Calculated properties

Formula, Symmetry, Method, Remark, Magnetic moment per atom [μ_B/atom]
HgRb₂F₄, No. 139, r2SCAN0, -, 0.00
NiAsO₃, No. 162, r2SCAN+U+rVV10, -, 0.00
Mo₃Li₄O₈, No. 5, r2SCAN+U, -, 0.00
chalcopyrite LiGaTe2, I-42d, r2SCAN+rVV10, -, 0.00
Ti3ReRh2, P-3m1, r2SCAN, the magnetic order is undecided, 0.05
Bi₂Au₆Ca, No. 156, r2SCAN, -, 0.00
Sr₂Cr₂F₁₀·H₂O, No. 64, r2SCAN+U, the magnetic order is undecided, 0.00
Ga₃AuPr, No. 107, r2SCAN+rVV10, 4f moments left out, 0.00
Ta₂HfTe₆, No. 12, vdW-DF-cx, -, 0.00
ZnCu₂Ho₂, No. 127, r2SCAN, 4f moments left out, 0.00
In₄Te₃, No. 58, HSEsol, -, 0.00
Al₂Ba₃N₄, No. 52, r2SCAN, -, 0.00
ZrNi₁₆Si₁₅O₄₈, No. 1, r2SCAN+U, -, 0.00
fergusonite NbPrO₄, -, r2SCAN+rVV10, 4f moments left out, 0.00
Be2GeSiN4, Pc, r2SCAN, -, 0.00
WRu7, P-6m2, r2SCAN, -, 0.00
Hg6Tl2Te, C2/c, r2SCAN, -, 0.00
In₁₆MnTi₄₇, No. 8, r2SCAN, the magnetic order is undecided, 0.03
Au₂Ba₃, No. 148, r2SCAN+rVV10, the magnetic order is undecided, 0.04
Heusler InPd₂Sc, No. 225, r2SCAN, -, 0.00
Zr6PtBi2, P-62m, r2SCAN, -, 0.00
FeNaK₂O₃, No. 2, r2SCAN, -, 0.00
PbFCl-type LaOCl, -, HSE06, -, 0.00
MoSc₃N₄, No. 13, HSE06, -, 0.00
ReNbSi, No. 46, r2SCAN, -, 0.00
TaTi₂Ge₂, No. 127, r2SCAN, -, 0.00
Cd4OS3, Pmn21, r2SCAN+rVV10, -, 0.00
Ge4Sb2Te7, R-3m, r2SCAN+D4, -, 0.00
Ta₄Bi₈Y₃LaO₂₈, No. 10, r2SCANh, -, 0.00
RuBe₈Zn₇S₁₆, No. 1, r2SCAN, the magnetic order is undecided, 0.06
MoK₂F₅, No. 62, r2SCAN+U, -, 0.00
SnCdNa₂S₄, No. 82, r2SCAN, -, 0.00